Simulation summary

Q: What does DFT (r2SCAN) give for KV(SO4)2 (space group R-3)?
A: The atomic volume is 13 Å³ per atom.

Q: What does DFT (r2SCAN) give for Fe3ZrF13 (space group R-3m)?
A: The atomic volume is 15 Å³ per atom.